Calculated properties

Crystal  System  Method  Remark  Result
AlP (F-43m) with Se replacing 1.56% of the P atoms (3.8×10²⁰ cm⁻³)  periodic neutral impurities, r2SCAN lattice of the undoped host, spin-orbit coupling neglected  r2SCAN  not checked against measurements  Fermi level referenced to the CBM in the charged, jellium-compensated undoped cell with as many conduction electrons 0.234 eV
β-Ga2O3 (C2/m) with Ce on 1.67% of the Ga sites (6.3×10²⁰ cm⁻³)  periodic array of neutral dopants, site beside 6 O, at the undoped r2SCAN lattice, no spin-orbit coupling  TASK on r2SCAN geometries  not checked against measurements; dopant states pin the Fermi level, so the carrier count is an estimate  electron Fermi energy referenced to the conduction band edge 0.323 eV